We ran RPBE on W at the Σ7(321)[-111] symmetric tilt GB in fcc Rh (1.23 solute atoms per nm²) (remark: the same calculation in r2SCAN missed its lab check; the solute's site lies off the boundary plane) and found that its segregation energy at the most favorable segregation site, referenced to the lowest-energy bulk Rh site (negative means segregation is favorable) is -0.02 eV.